{"formula": "monoclinic Cu2ZnSiS3Te", "sg": "Cm, No. 8", "xc": "HSE06", "calculated band gap [eV]": 1.9}
{"formula": "trigonal AlIn6GaN8", "sg": "P3m1, No. 156", "xc": "HISS", "calculated band gap [eV]": 1.8}
{"formula": "monoclinic SnTe2", "sg": "P2_1/c, No. 14", "xc": "r2SCAN+D3(BJ)", "calculated band gap [eV]": 0.4}
{"formula": "TlGeGaF6", "sg": "P3", "case": "on the lattice of TlSnGaF6", "xc": "DSH", "calculated band gap [eV]": 7.6}